a Ga3Pd(100) slab (Cmcm) (film thickness 5.1 Å) was studied in GGA-PBEsol (remark: doubtful), where its density of states within about 0.2 eV of the Fermi level equals 0.417 states/eV per atom.
Within r²SCAN, BaSrCd2Cr4O16 (P-4m2) (remark: doubtful: the cell and its end members may not have kept one structure) is found to have an energy of mixing from SrCdCr2O8 and BaCdCr2O8 in the I-4m2 structure of 3.864 meV/atom.
A (311)-oriented surface of polonium (Po) (Pm-3m) (film thickness 5.0 Å) was studied in GGA-PBEsol, where its density of states within about 0.2 eV of the Fermi level equals 0.712 states/eV per atom.
Within PET-OMAD-S (machine-learned potential), a neutral Ge vacancy in Ti3Ge (Pm-3n) (32-atom cell, Ge-rich) is found to have a formation energy of 4.2 eV.
La2Mg (P4/mmm) was studied in PET-OMat-S (machine-learned potential), where its volume equals 34 Å³/atom.
The (110) surface of Y3Au2Zn3 (Cmcm) (8.1 Å film) was studied in r²SCAN, where its work function equals 3.5 eV.
Within GGA-PBEsol, a Mg-on-Cr substitution (Mg_Cr) in potassium chromium disulfide (KCrS2) (R3m) (1/7 substitution) is found to have a net spin moment of the cell of 17 μB and a largest spin moment on one atom of 2.718 μB.
C substituting for Si in stishovite (SiO2) (P42/mnm) (1 in 16) was studied in GGA-PBEsol, where its substitution energy equals 8.6 eV.
Within GGA-PBEsol, an Al-on-Ti substitution (Al_Ti) in zinc hexafluorotitanate (ZnTiF6) (P-31c) (1/6 substitution) is found to have a calculated widest gap near the Fermi level of 4.156 eV and a calculated gap between filled and empty levels of 0.000 eV.
Within r2SCAN+rVV10, an Al2FeLiO6(010) slab (C2/m) (film thickness 16.8 Å) (remark: not the ground state) is found to have a largest spin moment on one atom of 2.545 μB.
L21 GaRu2Mn was studied in PET-OMat-S (machine-learned potential) (remark: not the ground state), where its volume equals 13 Å³/atom.
a GaIrZr4(100) slab (I422) (film thickness 16.5 Å) was studied in PET-OMAD-S (machine-learned potential), where its surface energy equals 1.9 J/m2.